First-principles data

crystal & symmetry & system & theory & result \\
\hline
CdTe0.886Se0.114 & F-43m & statistically disordered mixed crystal & r2SCAN+rVV10 & mean atomic volume 33.8 Å^3/atom \\
lithium niobite & R3m & (0001) face, terminated by a half-occupied layer of Li over O & DFT (r2SCAN) & mean surface energy γ 1.20 J/m²; mean surface stress (f_xx + f_yy)/2 (tension positive) -1.0 N/m \\
BaBi2B4O10 & P21/c & F on O's site, site 4e at 0.44 0.12 0.41 & r2SCAN with HSE06 band edges & (0/+1) CTL above the VBM 3.48 eV; (0/+1) CTL below the CBM 1.22 eV \\
BaMgBiF & P4/nmm & fluorine vacancy & hybrid DFT (HSE06) & (0/+1) CTL above the VBM 1.10 eV; (0/+1) CTL below the CBM 0.40 eV \\